| compound | system | theory | remark | transition level above valence band of 4H-SiC (-1/-2) [eV] |
|---|---|---|---|---|
| O interstitial near the SiO2/4H-SiC(11-20) interface | d = 1.7 Å into a-SiO2 (interface 1), coordination 1 O + 1 Si for charge 0 and 2 Si for charge -2 | DFT-r2SCAN | one site in one model; its rebonding leaves an atom further out short of a bond; its depth differs with its charge; the same calculation in HSE06 missed its lab check | 1.45 |